{"compound": "Pt-Al compound PtAl2", "space_group": "Fm-3m", "system": "fluorite-type structure, uniaxial strain normal to (111), lateral lattice fixed", "method": "r2SCAN meta-GGA", "length of the most stretched Pt–Al bond at 0% tensile strain [Å]": 2.554, "length of the most stretched Pt–Al bond at 1.2% tensile strain [Å]": 2.573, "length of the most stretched Pt–Al bond at 3% tensile strain [Å]": 2.602, "length of the most stretched Pt–Al bond at 6% tensile strain [Å]": 2.655, "length of the most stretched Pt–Al bond at 9% tensile strain [Å]": 2.714, "length of the most stretched Pt–Al bond at 12% tensile strain [Å]": 2.777}